DFT results

[DFT (r2SCAN)] MnAu5 in P4/mmm, #123: interband imaginary permittivity ε″ at 3 eV = 8.8, interband imaginary permittivity ε″ at 5 eV = 5.2
[DFT (r2SCAN)] Co3ZnAl2 in P4/mmm, #123: interband imaginary permittivity ε″ at 3 eV = 9.7, interband imaginary permittivity ε″ at 5 eV = 11
[DFT (r2SCAN)] HfPtAl2 in Cmcm: interband imaginary permittivity ε″ at 0.5 eV = 23, interband imaginary permittivity ε″ at 0.75 eV = 24, interband imaginary permittivity ε″ at 1 eV = 22, interband imaginary permittivity ε″ at 1.25 eV = 26, interband imaginary permittivity ε″ at 1.5 eV = 32, interband imaginary permittivity ε″ at 2 eV = 23
[DFT (r2SCAN)] SrPt2Sn2 in P2_1/m, #11: interband imaginary permittivity ε″ at 0.5 eV = 51, interband imaginary permittivity ε″ at 0.75 eV = 54, interband imaginary permittivity ε″ at 1 eV = 39, interband imaginary permittivity ε″ at 1.25 eV = 33, interband imaginary permittivity ε″ at 1.5 eV = 27, interband imaginary permittivity ε″ at 2 eV = 15
[DFT (r2SCAN)] Lu4Rh7Ge6 in Im-3m, #229: interband imaginary permittivity ε″ at 3 eV = 16, interband imaginary permittivity ε″ at 5 eV = 8.9
[DFT (r2SCAN)] Sr2CuAg3 in Fmmm, #69: interband imaginary permittivity ε″ at 0.5 eV = 42, interband imaginary permittivity ε″ at 0.75 eV = 16, interband imaginary permittivity ε″ at 1 eV = 7.4, interband imaginary permittivity ε″ at 1.25 eV = 13, interband imaginary permittivity ε″ at 1.5 eV = 17, interband imaginary permittivity ε″ at 2 eV = 12
[DFT (r2SCAN)] GdMgAg2 in Fm-3m, #225: interband imaginary permittivity ε″ at 0.5 eV = 72, interband imaginary permittivity ε″ at 0.75 eV = 34, interband imaginary permittivity ε″ at 1 eV = 19, interband imaginary permittivity ε″ at 1.25 eV = 15, interband imaginary permittivity ε″ at 1.5 eV = 13, interband imaginary permittivity ε″ at 2 eV = 8.8
[DFT (r2SCAN)] titanium monotelluride (TiTe) in P-6m2, #187: interband imaginary permittivity ε″ at 3 eV = 16, interband imaginary permittivity ε″ at 5 eV = 9.4
[DFT (r2SCAN)] LaMg9Zn2 in I41/amd: interband imaginary permittivity ε″ at 3 eV = 11, interband imaginary permittivity ε″ at 5 eV = 1.8
[DFT (r2SCAN)] Y6BiAs2S3 in C2/m, #12: interband imaginary permittivity ε″ at 3 eV = 7.2, interband imaginary permittivity ε″ at 5 eV = 7.4
[DFT (r2SCAN)] HfZnGe in P4/nmm, #129: interband imaginary permittivity ε″ at 0.5 eV = 44, interband imaginary permittivity ε″ at 0.75 eV = 37, interband imaginary permittivity ε″ at 1 eV = 30, interband imaginary permittivity ε″ at 1.25 eV = 26, interband imaginary permittivity ε″ at 1.5 eV = 23, interband imaginary permittivity ε″ at 2 eV = 19
[DFT (r2SCAN)] YAu in Pnma, #62: interband imaginary permittivity ε″ at 3 eV = 6.1, interband imaginary permittivity ε″ at 5 eV = 5.3
[DFT (r2SCAN)] Ho3Rh9Sn3Si2 in P-62m, #189: interband imaginary permittivity ε″ at 3 eV = 11, interband imaginary permittivity ε″ at 5 eV = 10
[DFT (r2SCAN)] Y2Pd3AuSi4 in P-4m2: interband imaginary permittivity ε″ at 3 eV = 11, interband imaginary permittivity ε″ at 5 eV = 7.4
[DFT (r2SCAN)] WNiPt3 in C2/c, #15: interband imaginary permittivity ε″ at 3 eV = 26, interband imaginary permittivity ε″ at 5 eV = 8.5
[DFT (r2SCAN)] TaAu3Zn2 in P4/mmm, #123: interband imaginary permittivity ε″ at 0.5 eV = 93, interband imaginary permittivity ε″ at 0.75 eV = 66, interband imaginary permittivity ε″ at 1 eV = 41, interband imaginary permittivity ε″ at 1.25 eV = 25, interband imaginary permittivity ε″ at 1.5 eV = 14, interband imaginary permittivity ε″ at 2 eV = 9.3
[DFT (r2SCAN)] CaPt3P in P4mm, #99: interband imaginary permittivity ε″ at 3 eV = 11, interband imaginary permittivity ε″ at 5 eV = 5.8
[DFT (r2SCAN)] HfTi3Sn2C2 in P3m1: interband imaginary permittivity ε″ at 0.5 eV = 29, interband imaginary permittivity ε″ at 0.75 eV = 39, interband imaginary permittivity ε″ at 1 eV = 23, interband imaginary permittivity ε″ at 1.25 eV = 17, interband imaginary permittivity ε″ at 1.5 eV = 17, interband imaginary permittivity ε″ at 2 eV = 17
[DFT (r2SCAN)] MgIr2Ga2 in P4/mbm, #127: interband imaginary permittivity ε″ at 0.5 eV = 34, interband imaginary permittivity ε″ at 0.75 eV = 21, interband imaginary permittivity ε″ at 1 eV = 16, interband imaginary permittivity ε″ at 1.25 eV = 19, interband imaginary permittivity ε″ at 1.5 eV = 25, interband imaginary permittivity ε″ at 2 eV = 17
[DFT (r2SCAN)] Hf4CuGe4 in C2/m, #12: interband imaginary permittivity ε″ at 0.5 eV = 22, interband imaginary permittivity ε″ at 0.75 eV = 29, interband imaginary permittivity ε″ at 1 eV = 33, interband imaginary permittivity ε″ at 1.25 eV = 28, interband imaginary permittivity ε″ at 1.5 eV = 25, interband imaginary permittivity ε″ at 2 eV = 18
[DFT (r2SCAN)] V3Ni in Pm-3n: interband imaginary permittivity ε″ at 0.5 eV = 127, interband imaginary permittivity ε″ at 0.75 eV = 82, interband imaginary permittivity ε″ at 1 eV = 64, interband imaginary permittivity ε″ at 1.25 eV = 57, interband imaginary permittivity ε″ at 1.5 eV = 54, interband imaginary permittivity ε″ at 2 eV = 38
[DFT (r2SCAN)] AgCuO2 in C2/m, #12: interband imaginary permittivity ε″ at 0.5 eV = 13, interband imaginary permittivity ε″ at 0.75 eV = 14, interband imaginary permittivity ε″ at 1 eV = 18, interband imaginary permittivity ε″ at 1.25 eV = 9.2, interband imaginary permittivity ε″ at 1.5 eV = 12, interband imaginary permittivity ε″ at 2 eV = 7.7
[DFT (r2SCAN)] Mg2InGa3 in C2/c: interband imaginary permittivity ε″ at 3 eV = 6.6, interband imaginary permittivity ε″ at 5 eV = 1.5
[DFT (r2SCAN)] Ba3Ta2N5F2 in I4/mmm: interband imaginary permittivity ε″ at 3 eV = 2.6, interband imaginary permittivity ε″ at 5 eV = 4.5